Computed values

Q: What does r2SCAN meta-GGA give for orthorhombic Ti3MoAl2 in Cmmm, #65 (+3% biaxial strain in the (100) plane)?
A: The longest distance from Mo to its first shell of neighbours is 2.793 Å and the strain normal to the (100) plane is -1.877 %.

Q: What does r2SCAN meta-GGA give for orthorhombic VMo4Sn in Cmmm, #65 (at 6 GPa)?
A: The longest distance from Mo to its first shell of neighbours is 3.250 Å and the change in volume is -2.490 %.

Q: What does r2SCAN meta-GGA give for orthorhombic Ta2MoO8 in Cmm2, #35 (at 10 GPa)?
A: The longest distance from Mo to its first shell of neighbours is 1.881 Å and the change in volume is -4.242 %.

Q: What does DFT (PBEsol) give for orthorhombic Mo3Pt3Co2 in Pmm2, #25?
A: The longest distance from Mo to its first shell of neighbours is 2.861 Å.

Q: What does r2SCAN meta-GGA give for orthorhombic Mo2NiPt in Pmm2, #25 (at 4 GPa)?
A: The longest distance from Mo to its first shell of neighbours is 2.822 Å and the change in volume is -1.405 %.

Task: estimate the r2SCAN meta-GGA result for orthorhombic Ta5Mo in Cmmm, #65.
Answer: longest distance from Mo to its first shell of neighbours 2.837 Å

Q: What does DFT (PBEsol) give for orthorhombic Mo2Ag3Co3 in Amm2, #38 (+1.5% uniaxial strain along [010])?
A: The longest distance from Mo to its first shell of neighbours is 2.832 Å and the mean transverse strain is -0.554 %.

Q: What does r2SCAN meta-GGA give for monoclinic Zn2MoO4 in C2/c, #15?
A: The longest distance from Mo to its first shell of neighbours is 1.883 Å.

Task: estimate the r2SCAN meta-GGA result for MoP2 in Cmc21.
Answer: longest distance from Mo to its first shell of neighbours 2.509 Å

Q: What does r2SCAN meta-GGA give for orthorhombic MoIrCo5Al in Amm2, #38?
A: The longest distance from Mo to its first shell of neighbours is 2.676 Å.

Task: estimate the r2SCAN meta-GGA result for WMo2 in P-1 (at 10 GPa).
Answer: longest distance from Mo to its first shell of neighbours 2.712 Å and change in volume -3.175 %

Task: estimate the r2SCAN+rVV10 result for MoO3 in Cmcm (+1% uniaxial strain along [010]).
Answer: longest distance from Mo to its first shell of neighbours 1.669 Å and mean transverse strain -0.059 %

Q: What does r2SCAN meta-GGA give for monoclinic TaNb2Mo3 in P2/m, #10 (-1% biaxial strain in the (001) plane)?
A: The longest distance from Mo to its first shell of neighbours is 2.858 Å and the strain normal to the (001) plane is 1.496 %.

Task: estimate the r2SCAN meta-GGA result for monoclinic W5Mo in C2/m, #12 (+3.6% biaxial strain in the (100) plane).
Answer: longest distance from Mo to its first shell of neighbours 2.792 Å and strain normal to the (100) plane -2.281 %

Q: What does r2SCAN meta-GGA give for monoclinic La2Mo4O15 in P2_1/c, #14 (-0.5% biaxial strain in the (001) plane)?
A: The longest distance from Mo to its first shell of neighbours is 1.822 Å and the strain normal to the (001) plane is 0.440 %.

Task: estimate the r2SCAN meta-GGA result for monoclinic Ta4Mo3 in C2/m, #12 (-1% biaxial strain in the (001) plane).
Answer: longest distance from Mo to its first shell of neighbours 2.810 Å and strain normal to the (001) plane 0.999 %

Task: estimate the r2SCAN meta-GGA result for monoclinic ordered NbMo2.5W2.5 in P2/c, #13 (-0.5% biaxial strain in the (001) plane).
Answer: longest distance from Mo to its first shell of neighbours 2.765 Å and strain normal to the (001) plane 0.351 %

Q: What does r2SCAN meta-GGA give for Nb2TaMo6 in C2/m (-3% uniaxial strain along [100])?
A: The longest distance from Mo to its first shell of neighbours is 2.816 Å and the mean transverse strain is 1.096 %.

Task: estimate the r2SCAN meta-GGA result for MoCo5 in Cmmm.
Answer: longest distance from Mo to its first shell of neighbours 2.582 Å

Task: estimate the r2SCAN meta-GGA result for monoclinic TaMo2W3Al2 in C2, #5 (-1.5% biaxial strain in the (001) plane).
Answer: longest distance from Mo to its first shell of neighbours 3.079 Å and strain normal to the (001) plane 0.856 %

Q: What does r2SCAN meta-GGA give for monoclinic TaNb2Mo2W6 in Cm, #8 (-2% biaxial strain in the (100) plane)?
A: The longest distance from Mo to its first shell of neighbours is 2.802 Å and the strain normal to the (100) plane is 1.738 %.

Task: estimate the r2SCAN+rVV10 result for Re2MoTe6 in C2/m (at 6 GPa).
Answer: longest distance from Mo to its first shell of neighbours 3.353 Å and change in volume -10.39 %

Q: What does DFT (PBEsol) give for orthorhombic Mo2Co5Rh in Amm2, #38 (+2% biaxial strain in the (010) plane)?
A: The longest distance from Mo to its first shell of neighbours is 2.677 Å and the strain normal to the (010) plane is -1.354 %.

Q: What does r2SCAN meta-GGA give for MoPt2 in Immm?
A: The longest distance from Mo to its first shell of neighbours is 2.797 Å.